Computed values

lutetium rhodium boride (LuRh$_{3}$B$_{2}$) in P6/mmm by r²SCAN + Boltzmann transport (remark: this method missed its lab check; the mean free path is too short for Boltzmann transport to be reliable) => electron-phonon resistivity at 295 K along [100] 87.6 μΩ cm, ρ$_{ph}$ along the c axis at 295 K 15.9 μΩ cm, direction-averaged phonon-limited resistivity at 295 K 35.0 μΩ cm
L12 scandium trialuminide in Pm$\bar{3}$m by PBEsol + Boltzmann transport with electron-phonon scattering (remark: the same calculation in r2SCAN missed its lab check) => intrinsic (phonon-limited) resistivity ρ at 295 K 6.19 μΩ cm, phonon-limited electron mean free path at 295 K, calculated as ρλ divided by the phonon-limited resistivity 21.1 nm